Computed values

La₅Sm₃Mg₂Cu₂ (F-43m, cubic) by the free ion's multiplets → μ_eff (free f ion, 300 K) 1.6 μ_B
EuReB₄ (Cmmm, orthorhombic) by the free ion's multiplets → μ_eff (free f ion, 300 K) 3.1 μ_B
Ba₃Er₂O₆ (R-3c, rhombohedral) by the free ion's multiplets → μ_eff (free f ion, 300 K) 9.6 μ_B
EuIrAl₂ (Cmcm, orthorhombic) by the free ion's multiplets → μ_eff (free f ion, 300 K) 7.9 μ_B
Sm₂SbN (P4/nmm, tetragonal) by the free ion's multiplets → μ_eff (free f ion, 300 K) 1.6 μ_B
EuGeSbO₆ (P312, trigonal) by the free ion's multiplets → μ_eff (free f ion, 300 K) 3.1 μ_B
TmAg₄Zn (Cmc2₁, orthorhombic) by the free ion's multiplets → μ_eff (free f ion, 300 K) 7.6 μ_B
YbCO (C2/m, monoclinic) by the free ion's multiplets → μ_eff (free f ion, 300 K) 4.5 μ_B
YbGa2 (P63/mmc) by the free ion's multiplets → μ_eff (free f ion, 300 K) 0.00 μ_B